4H-SiC, carbon vacancy defect, 4H polytype, charge -1, spin 1/2, on the quasi-cubic site of C, about Cs symmetry, nucleus: Si with 4 C at 1.88 to 1.90 Å, 3.11 Å from the atom with the most spin, mean of 2 alike
functional: PBEsol on HSE06 geometries
Voronoi spin population of the atom: 0.020 electrons

diamond cubic Si (space group Fd-3m), In on Si's site next to a vacancy of Si, charge 0, spin 1/2, about C2h symmetry, nucleus: Si with 4 Si at 2.35 to 2.36 Å, 3.91 Å from the atom with the most spin, mean of 4 alike
functional: DD-PBE0 on HSE06 geometries
remark: sensitive to the k-mesh
Voronoi spin population of the atom: 0.019 electrons